DFT results

TiPtGe(110) with an In(101) overlayer / r²SCAN+rVV10 / shortest nearest-neighbour distance across the interface 2.72 angstrom / interface dipole barrier -0.19 eV
Au(111) bonded to Bi₂O₃(010) / r²SCAN+rVV10 (remark: this method failed a lab check: a work of adhesion's change between two substrates) / work of separation (WoS) 0.59 J m⁻² / work of adhesion (capped at twice the metal surface energy) 0.59 J m⁻² / contact angle (CA) 121 deg
BaB₂O₄(11-20) with a MgO(100) overlayer / r²SCAN+rVV10 / work of interfacial separation 0.68 J m⁻² / shortest nearest-neighbour distance across the interface 1.97 angstrom / interface dipole barrier 0.82 eV
SrZn₂As₂(0001) with a Nb₃B₄(011) overlayer / r²SCAN+rVV10 (remark: this method failed a lab check: work of separation) / work of interfacial separation 2.73 J m⁻²
Sn(100) with a Pd₃Sn(111) overlayer / r²SCAN+rVV10 / work of interfacial separation 1.99 J m⁻² / shortest nearest-neighbour distance across the interface 2.70 angstrom / ΔΦ (Pd₃Sn relative to Sn) 0.63 eV
CdO(100) grown on SnSe₂(0001) / r²SCAN+rVV10 with HSE06 band edges / valence band offset Ev(CdO) − Ev(SnSe₂) 0.26 eV / conduction band offset Ec(CdO) − Ec(SnSe₂) -0.13 eV
Cmme Pb2OClF(010) on Pna21 BiInO3(110) / r²SCAN+rVV10 with HSE06 band edges / valence band offset Ev(Pb₂OClF) − Ev(BiInO₃) -0.25 eV
largely disordered NiZr on an amorphous HfSiO₄ substrate, with 2 O/nm² at the interface / r²SCAN (remark: a learned potential made the glass; this method failed its lab check) / effective work function 4.151 eV